Computed values

monoclinic Ni$_2$(SeO$_3$)(SeO$_4$) (Cm) by r2SCAN+U+rVV10 → principal EFG component V$_{zz}$ at the Ni site 2.13 ×10²¹ V/m², quadrupole asymmetry parameter for nickel 0.49, absolute value of the nuclear quadrupole coupling constant of nickel 8.34 MHz, highest-frequency Ni NQR line 4.34 MHz
Hf5Rh6In (Immm) by r2SCAN → principal EFG component V$_{zz}$ at the In site -3.41 ×10²¹ V/m², quadrupole asymmetry parameter for indium 0.10, absolute value of the nuclear quadrupole coupling constant of indium 63.7 MHz, highest-frequency In NQR line 10.6 MHz